crystal & case & theory & remark & Maxwellian-averaged ionization rate coefficient at an electron temperature of 2 eV [m³/s] & Maxwellian-averaged ionization rate coefficient at an electron temperature of 3 eV [m³/s] & Maxwellian-averaged ionization rate coefficient at an electron temperature of 5 eV [m³/s] & Maxwellian-averaged ionization rate coefficient at an electron temperature of 10 eV [m³/s] \\
\hline
gaseous RhBr3 & name: rhodium tribromide & binary-encounter-Bethe (BEB) theory on Hartree-Fock orbitals with an ωB97M-V threshold & not checked against measurements; Hartree-Fock's electronic state may differ from DFT's; a ground state's spin is unsure & 6.7e-16 & 5e-15 & 2.9e-14 & 1.4e-13 \\
gaseous GaH2I & name: dihydridoiodogallium & binary-encounter-Bethe (BEB) theory on Hartree-Fock orbitals with an ωB97M-V threshold & not checked against measurements & 4.5e-16 & 3.3e-15 & 1.8e-14 & 8.1e-14 \\
gaseous AlH(vinyl) & name: hydrido(vinyl)aluminium & binary-encounter-Bethe (BEB) theory on Hartree-Fock orbitals with an ωB97M-V threshold & not checked against measurements & 7.7e-16 & 4.1e-15 & 2e-14 & 7.9e-14 \\
gaseous Te(OH)(OiPr) & name: hydroxo(isopropoxo)tellurium & binary-encounter-Bethe (BEB) theory on Hartree-Fock orbitals with an ωB97M-V threshold & not checked against measurements & 6e-16 & 3.8e-15 & 2.2e-14 & 1.1e-13 \\
gaseous La(SMe)3 & name: tris(methanethiolato)lanthanum & binary-encounter-Bethe (BEB) theory on Hartree-Fock orbitals with an ωB97M-V threshold & not checked against measurements; Hartree-Fock's electronic state may differ from DFT's & 1.3e-15 & 8.8e-15 & 4.7e-14 & 2.1e-13 \\
gaseous Cu(acac)(N2) & name: (acetylacetonato)(dinitrogen)copper & binary-encounter-Bethe (BEB) theory on Hartree-Fock orbitals with an ωB97M-V threshold & not checked against measurements; Hartree-Fock's electronic state may differ from DFT's & 4.8e-16 & 3.2e-15 & 2e-14 & 1.1e-13 \\
gaseous HfF(NH3) & name: amminefluorohafnium & binary-encounter-Bethe (BEB) theory on Hartree-Fock orbitals with an ωB97M-V threshold & not checked against measurements; its ionization threshold is unsure; Hartree-Fock's electronic state may differ from DFT's & 3.1e-15 & 1.2e-14 & 3.8e-14 & 1.1e-13 \\
gaseous NbH2 & name: niobium dihydride & binary-encounter-Bethe (BEB) theory on Hartree-Fock orbitals with an ωB97M-V threshold & not checked against measurements; its ionization threshold is unsure; Hartree-Fock's electronic state may differ from DFT's & 6.4e-16 & 3.7e-15 & 1.8e-14 & 6.9e-14 \\
gaseous Sc(SiH3)3 & name: tris(silyl)scandium & binary-encounter-Bethe (BEB) theory on Hartree-Fock orbitals with an ωB97M-V threshold & not checked against measurements; Hartree-Fock's electronic state may differ from DFT's & 9.9e-16 & 6.6e-15 & 3.6e-14 & 1.6e-13 \\
gaseous CoCl2Br & name: bromodichlorocobalt & binary-encounter-Bethe (BEB) theory on Hartree-Fock orbitals with an ωB97M-V threshold & not checked against measurements; Hartree-Fock's electronic state may differ from DFT's & 1.8e-16 & 1.9e-15 & 1.4e-14 & 8.1e-14 \\
gaseous Mo(CO)(PH3) & name: carbonyl(phosphine)molybdenum & binary-encounter-Bethe (BEB) theory on Hartree-Fock orbitals with an ωB97M-V threshold & not checked against measurements; Hartree-Fock's electronic state may differ from DFT's; a ground state's spin is unsure & 1.6e-15 & 7.4e-15 & 3.2e-14 & 1.2e-13 \\
gaseous TaFCl2 & name: dichlorofluorotantalum & binary-encounter-Bethe (BEB) theory on Hartree-Fock orbitals with an ωB97M-V threshold & not checked against measurements; Hartree-Fock's electronic state may differ from DFT's; a ground state's spin is unsure; spin-contaminated & 5e-16 & 3.1e-15 & 1.7e-14 & 8.2e-14 \\